First-principles data

Q: What does r2SCAN+rVV10 + transition-state theory with a kT/h prefactor give for a Si dangling bond (backed by three O) near the interface of SiO2 on Si(001) (3.1 Å into the amorphous SiO2 from interface 1, total charge 0, reaction: Si• + HF → Si-F + H) (remark: one path at one site in one model; the products have a lower arrangement; not checked against measurements)?
A: The decadic logarithm of the ZPVE-corrected rate constant of the reverse reaction in s⁻¹ at 125 °C is -8.9 and the decadic logarithm of the ZPVE-corrected rate constant of the reverse reaction in s⁻¹ at 400 °C is 0.2.